At the r2SCAN+rVV10 level, Ti-doped antipolar orthorhombic Pbca ZrO2 with 3.12% of the cation sites occupied by Ti (fully relaxed Zr31TiO64 supercell, one special quasi-random structure) shows an average QTAIM atomic charge of Ti of 2.36 e, an average QTAIM atomic charge of Zr of 2.69 e and an average QTAIM atomic charge of O of -1.34 e.
At the r2SCAN+rVV10 level, tetragonal (P42/nmc) Hf0.5Zr0.5O2 with Ti on 6.25% of the cation sites (clamped to the polar phase's (001) plane at -3% biaxial strain, in its own lowest orientation, one quasi-random Hf15Zr15Ti2O64 cell) shows an average QTAIM atomic charge of Ti of 2.33 e, an average QTAIM atomic charge of Hf of 2.73 e, an average QTAIM atomic charge of Zr of 2.69 e and an average QTAIM atomic charge of O of -1.34 e.
At the r2SCAN+rVV10 level, Ti-alloyed polar Pca2₁ HfO2 with Ti on 6.25% of cation sites ((001) film, biaxial strain ε = +1%, one quasi-random cation arrangement in a Hf30Ti2O64 cell) shows an average QTAIM atomic charge of Ti of 2.36 e, an average QTAIM atomic charge of Hf of 2.73 e and an average QTAIM atomic charge of O of -1.36 e.
At the r2SCAN+rVV10 level, Ti-alloyed polar Pca2₁ ZrO2 with Ti on 6.25% of cation sites (film constrained in plane to the (111) net of the polar phase, biaxially strained by +1%, own lowest-energy orientation, alloy modeled by one Zr30Ti2O64 SQS) shows an average QTAIM atomic charge of Ti of 2.35 e, an average QTAIM atomic charge of Zr of 2.69 e and an average QTAIM atomic charge of O of -1.33 e.
At the r2SCAN+rVV10 level, Ti-doped antipolar orthorhombic Pbca HfO2 with 25% of the cation sites occupied by Ti (fully relaxed Hf24Ti8O64 supercell, one special quasi-random structure) shows an average QTAIM atomic charge of Ti of 2.36 e, an average QTAIM atomic charge of Hf of 2.73 e and an average QTAIM atomic charge of O of -1.32 e.
According to r2SCAN+rVV10, Ti-alloyed polar Pca2₁ ZrO2 with Ti on 9.38% of cation sites (fully relaxed Zr29Ti3O64 supercell, one special quasi-random structure) has an average QTAIM atomic charge of Ti of 2.35 e, an average QTAIM atomic charge of Zr of 2.69 e and an average QTAIM atomic charge of O of -1.33 e.
According to r2SCAN+rVV10, non-polar orthorhombic (Pbcn) HfO2 with Ti on 12.5% of the cation sites (stress-free, one quasi-random Hf28Ti4O64 cell) has an average QTAIM atomic charge of Ti of 2.38 e, an average QTAIM atomic charge of Hf of 2.74 e and an average QTAIM atomic charge of O of -1.35 e.
According to r²SCAN, titanium trialuminide (space group I4/mmm, #139) has an average Bader atomic charge, Ti of 0.91 e and an average Bader atomic charge, Al of -0.31 e.